Computed values

At the DFT-LDA level, Y3BiSe4 (Pm-3m, No. 221) (remark: doubtful: it includes the strain energy of another functional's geometry) shows a mixing energy relative to BiSe and YSe in the Fm-3m structure of 95.53 meV per atom.